First-principles data

hydroxylated m-ZrO2(-111) at a bridging OH coverage of 4.5 nm⁻², surface Zr atom (bonded to 6 O; 1.3 Å below the adsorbate-free surface's top heavy atom) beside intact adsorbed AlMe2Cl, coverage 0.75 × 10¹⁴ cm⁻² | PBEsol ΔSCF on r2SCAN+rVV10 geometries (remark: its lab check passed, but had no case like this; partly dissociated, with a bond stretched by over 18%; its calibration, in a metal, may not carry over; a bond of the surface opens; less sure for a transition metal in a compound) | core-level Zr 3d5/2 binding energy (from the vacuum level of the adsorbate-free surface, calibrated to one measured line) 186.18 eV